Simulation summary

Q: What does r2SCAN give for Li2IrSn2 (I41/amd)?
A: The volume is 19.5 Å³ per atom.

Task: estimate the r2SCAN+U result for Ca<sub>4</sub>Fe<sub>2</sub>Ti<sub>2</sub>O<sub>11</sub> (Cc).
Answer: magnetic moment 0.00 μB per atom

Q: What does r2SCAN give for CaAuSi (P-6m2) (spin-unpolarized)?
A: The density is 6.72 g/cm³, the cohesive energy is 4.11 eV/atom and the states at Fermi level is 0.39 per eV per atom.

Q: What does PBE give for Ho<sub>2</sub>Au<sub>5</sub> (C2/m)?
A: The bulk modulus is 101 GPa.

Q: What does r2SCAN give for RbCaFe4As4 (P4/mmm)?
A: The magnetic moment is 0.00 μB per atom.

Task: estimate the PBE result for LiW<sub>2</sub>CN<sub>2</sub> (P6<sub>3</sub>/mmc).
Answer: density 11.48 g/cm³, energy above competing phases 8 meV/atom, cohesive energy 6.58 eV/atom and states at Fermi level 0.42 per eV per atom

Task: estimate the r2SCAN result for C15 EuAl<sub>2</sub>.
Answer: formation energy -0.44 eV per atom

Q: What does HSE06 give for ScSbO<sub>4</sub> (I-4)?
A: The volume is 27.3 Å³ per atom.

Task: estimate the the learned potential PET-MAD, at its own relaxed structure and not DFT's result for TiOs<sub>4</sub>P<sub>2</sub> (P4<sub>2</sub>/mnm).
Answer: volume in a learned potential, at its own relaxed structure 14.52 Å³ per atom, formation energy in a learned potential, at its own relaxed structures -0.225 eV per atom and energy above rivals in a learned potential, at its own relaxed structures 311 meV per atom

Task: estimate the r2SCAN+U result for SrCoGeO4 (Cc).
Answer: magnetic moment 0.00 μB per atom

Task: estimate the HSE06 result for BiAs<sub>3</sub>Te<sub>6</sub> (R-3m).
Answer: calculated band gap 0.40 eV

Q: What does PBE give for NaScMnH<sub>7</sub> (P1)?
A: The density is 2.63 g/cm³ and the cohesive energy is 2.76 eV/atom.

Task: estimate the r2SCAN result for Ti2CH2 (P-3m1).
Answer: volume 8.3 Å³ per atom

Q: What does HSE06 give for BaPdS2 (Cmcm)?
A: The calculated least direct gap is 1.18 eV.

Task: estimate the HSE06 result for Hf<sub>4</sub>Ta<sub>2</sub>O<sub>13</sub> (Ima2).
Answer: formation energy -3.33 eV per atom

Task: estimate the r2SCAN+U result for Ba<sub>3</sub>V<sub>4</sub>O<sub>12</sub> (Cmm2).
Answer: formation energy -2.72 eV per atom

Task: estimate the vdW-DF-cx result for TlTa2Se4 (P3m1).
Answer: exfoliation energy 28.0 meV/Å², depth of a free layer's highest filled level below the vacuum's 5.42 eV, net moment of a free layer 0 μB per nm², calculated excess of a free layer's band gap over the crystal's 0.00 eV and step in the vacuum level across a free layer 0.01 eV

Q: What does r2SCAN give for FeNi<sub>2</sub>Al<sub>3</sub> (P-3m1)?
A: The largest atomic moment is 1.55 μB, the magnetisation is 0.00 T, the size of the spin polarisation at Fermi level is 0.0 % and the lead of parallel spins over the best other order is -13 meV per magnetic atom.

Task: estimate the r2SCAN result for MnInSn (P4/nmm).
Answer: density 7.23 g/cm³, energy above competing phases -9 meV/atom, cohesive energy 3.01 eV/atom and states at Fermi level 0.37 per eV per atom

Task: estimate the HSE06 result for LaAc<sub>3</sub>Fe<sub>4</sub>O<sub>12</sub> (Im-3m).
Answer: formation energy -2.69 eV per atom

Q: What does HSEsol give for KCaP (P6<sub>3</sub>/mmc)?
A: The formation energy is -0.77 eV per atom.

Q: What does rev-vdW-DF2 give for PbBiSe<sub>2</sub>I (R3m)?
A: The formation energy is -0.48 eV per atom.

Task: estimate the r2SCAN result for GdO(OH) (P2<sub>1</sub>2<sub>1</sub>2<sub>1</sub>).
Answer: calculated least direct gap 4.99 eV

Task: estimate the r2SCAN result for Nb<sub>2</sub>V<sub>3</sub>Ir (P6<sub>3</sub>/mmc).
Answer: magnetic moment 0.00 μB per atom

Q: What does r2SCAN give for λ-Ta<sub>2</sub>O<sub>5</sub>?
A: The shear modulus is 95 GPa and the Young's modulus is 246 GPa.
When Ta2O5 (phase not stated) is measured, the shear modulus is 58 GPa (effective C44 of textured sputtered film, surface acoustic waves) and the Young's modulus is 117 GPa (solid (dense) thin film).

Task: estimate the PBE0 result for SrTiF<sub>6</sub> (Fm-3m).
Answer: volume 19.7 Å³ per atom

Task: estimate the r2SCAN result for B27 FeB.
Answer: formation energy -0.24 eV per atom
When it is measured, the formation enthalpy is -71.1 kJ/mol (orthorhombic, 298.15 K).

Task: estimate the r2SCAN+rVV10 result for PbHg<sub>2</sub>Br<sub>2</sub> (Pnma).
Answer: formation energy -0.56 eV per atom

Task: estimate the HSE06 result for SiICl<sub>2</sub> (C2/m).
Answer: calculated band gap 4.60 eV

Task: estimate the PBEsol result for RbCuBr<sub>3</sub> (Pm-3m).
Answer: volume 26.2 Å³ per atom

Task: estimate the r2SCAN+rVV10 result for Ti6Ru5As6 (Amm2).
Answer: volume 15.3 Å³ per atom

Q: What does r2SCAN give for Cs3SnF5 (Pm)?
A: The formation energy is -2.75 eV per atom.